Mn2TeO6 (space group P-31m) by PBE → ρ_calc 5.63 g/cm^3, atomisation energy per atom 4.63 eV atom⁻¹ [experiment: Mn2TeO6 (trirutile, P42/mnm): density 5.72 g/cm³ (powder, X-ray density)]